Formula; Symmetry; System; Method; Remark; Result
A15 niobium stannide; Pm-3n; germanium atom occupying a niobium lattice site, 1 of 24 replaced; r2SCAN; -; density of states within about 0.4 eV of the Fermi level 0.874 states/eV per atom
trigonal Hf3S3Se2Te; P3m1; chlorine atom occupying a tellurium lattice site, 1 of 4 replaced; PET-OMat-S (machine-learned potential); doubtful: it includes the strain energy of another functional's geometry; substitution energy -1.4 eV
trigonal TiHfSe2Te2; P3m1; phosphorus atom occupying a tellurium lattice site (site 2 of 4), 1 of 12 replaced; rVV10; -; density of states within about 0.4 eV of the Fermi level 0.377 states/eV per atom
trigonal Ti4HfSe8Te2; P-3m1; neutral hydrogen interstitial defect, 45 atoms per supercell; r²SCAN+D3(BJ); -; density of states within about 0.4 eV of the Fermi level 0.378 states/eV per atom
triclinic Sn3Ge9Si2; P1; neutral silicon vacancy (site 2 of 2), 28 atoms per supercell; HSE06; -; calculated gap between filled and empty levels 0.000 eV
CaCuAs; I41md; neutral As-on-Cu antisite, 30-atom cell; HSE06; -; density of states within about 0.4 eV of the Fermi level 0.106 states/eV per atom
tetragonal Sn3Pd12Nb; P4/mmm; germanium atom occupying a tin lattice site (site 2 of 2), 1 of 6 replaced; PBEsol; -; density of states within about 0.4 eV of the Fermi level 0.365 states/eV per atom
tetragonal In5AuLa; P4/mmm; -; vdW-DF-C09; -; density of states within about 0.4 eV of the Fermi level 0.452 states/eV per atom
tetragonal Pt4Rh4Ti3ScMg4; P-42m; -; HSE06; doubtful: the cell and its end members may not have kept one structure; energy of mixing from MgScRhPt and MgTiRhPt in the P-42m structure -3.237 meV/atom
monoclinic CrSc2F8; C2/m; -; r²SCAN+rVV10; -; volume 13 Å³/atom
cubic Pd12V; Im-3; platinum atom occupying a palladium lattice site, x_Pt = 4.17%; PBEsol; -; density of states within about 0.4 eV of the Fermi level 1.230 states/eV per atom
GaIn7Se8; -; neutral gallium antisite on the selenium site (site 3 of 4) in a sheet, 32 atoms per supercell; r2SCAN; doubtful; calculated widest gap near the Fermi level 0.450 eV
orthorhombic Ni2PdB; Cmcm; -; r2SCAN; -; volume 10 Å³/atom
Pt3Cu2; P-3m1; -; HSE06; doubtful: it includes the strain energy of another functional's geometry; energy of formation -0.2 eV/atom
monoclinic TiZr2C2; C2/m; -; LDA; doubtful: it includes the strain energy of another functional's geometry; energy of formation -0.8 eV/atom
tetragonal AuPt2La2; P4/mbm; -; r2SCAN; -; "lattice constant a 7.830 Å; lattice constant c 3.904 Å; density 12.00 g/cm³; mean distance to the nearest neighbour 2.930 Å; shortest distance between two atoms 2.867 Å"